r2SCAN+rVV10//rev-vdW-DF2 predicts that the reaction CH2CH2OH* → CH2CHOH* + H* on Cu(111) (remark: not checked against measurements) has a surface reaction energy ΔE, each adsorbate in its own cell of 0.06 eV.
RPBE//rev-vdW-DF2 predicts that the reaction SiCl3N(CH3)2* → SiCl2N(CH3)2* + Cl* on Si-terminated hexagonal MoSi2(10-11) (remark: not checked against measurements) has a surface reaction energy ΔE, each adsorbate in its own cell of -0.41 eV.
RPBE//rev-vdW-DF2 gives the reaction SiH* → H* + Si* on Mo(110) precovered with 6.2 Br per nm² (1.12 nm² cell) (remark: not checked against measurements) a surface reaction energy ΔE, each adsorbate in its own cell of -0.01 eV.
r2SCAN+rVV10//rev-vdW-DF2 gives N(CH3)2 transfer from adsorbed Al(N(CH3)2)F to the Al/Co-terminated CoAl(110) surface leaving adsorbed AlF (remark: this method puts whole depositions too far uphill; the slab's lower magnetic state isn't used) a surface reaction energy ΔE, each adsorbate in its own cell of -0.05 eV.
rev-vdW-DF2//r2SCAN+rVV10 predicts that the reaction [S]* + Si2Cl6 → Cl* + [S]Si(SiCl3)Cl2* at a full inhibitor layer of butanethiol (bound by BuSH → C4H9* + S* + ½ H2; 2.7 per nm²) on bare W(110) (1.48 nm² cell) (remark: not checked against measurements; the separated products may be too high) has a reaction energy from the separated reactants to the separated products of 3.57 eV.
rev-vdW-DF2 predicts that the reaction Ti(C2H5)CpCl2* → Ti(C2H4)CpCl2* + H* on Al-terminated Al3Ti(110) (remark: this method puts whole depositions too far uphill; a bond is so stretched that an adsorbate may be little more than its pieces) has a surface reaction energy ΔE, each adsorbate in its own cell of 0.46 eV.
RPBE//r2SCAN+rVV10 gives the reaction NH2* + H* → NH3(g) (recombinative desorption) at an adatom and the nearest rest atom (N-H and Ga-NH2) on (0001)-oriented GaN with a surface that is 2×2 reconstructed with N adatoms and otherwise covered by adsorbed hydrogen (periodic surface cell, 1.05 nm²) (remark: not checked against measurements) an energy change of reaction, final state = separated products of 2.40 eV, an energy of reaction to the adsorbed products (desorption not included) of 1.49 eV and an energy required to desorb the gaseous product of 0.91 eV.
rev-vdW-DF2 predicts that *SiBrCl3 → *SiCl3 + *Br on Mo3Si(110) (Si-terminated) (remark: not checked against measurements; an adsorbed state has a lower form, perhaps behind a barrier) has a surface reaction energy ΔE, each adsorbate in its own cell of -1.37 eV.
RPBE//rev-vdW-DF2 gives the reaction cyclo[CH2CH2CH2CHCHCH]* → chd* + H* on Ru/Si-terminated CsCl-type RuSi(110) (chd: 1,3-cyclohexadiene) (remark: not checked against measurements) a surface reaction energy ΔE, each adsorbate in its own cell of 0.15 eV.
r2SCAN+rVV10//rev-vdW-DF2 gives bond scission in adsorbed CH3CH2C yielding CH3CHC* + H* on the Ni/Si termination of NiSi(010) (Miller indices for b < a < c) (remark: not checked against measurements) a surface reaction energy ΔE, each adsorbate in its own cell of -0.34 eV.
rev-vdW-DF2//r2SCAN+rVV10 gives the reaction SiH2(g) + H* → SiH3* (insertion in a surface bond) at a surface Ge atom next to Ge on Si(001)-2x1:H (periodic surface cell, 2.36 nm²) (remark: not checked against measurements; a structure isn't fully relaxed) a ΔE_rxn from the separated reactants to the product of -2.88 eV.
r2SCAN+rVV10 gives the reaction Ge2H5* → GeH2* + GeH3* (decomposition of an adsorbed fragment; the group's GeH3 moves to a surface Si atom that is bonded to its site, and its Ge atom bonds to a surface Si atom that is bonded to its site) at neighbouring atoms of two dimers in one row (Si-Ge2H5 and Si-H) on (001)-(2×1) surface of Si, clean away from the reaction site (periodic surface cell, 2.36 nm²) (remark: not checked against measurements) a reaction energy into the product at the optimal site identified of -1.09 eV.